Simulation summary

Calculations on a neutral Au interstitial in Hf4AuZn3 in Pmm2, #25 (supercell of 32 atoms) with MS0 yield a density of states N(E) averaged over approximately E_F ± 0.4 eV of 0.732 states/eV per atom.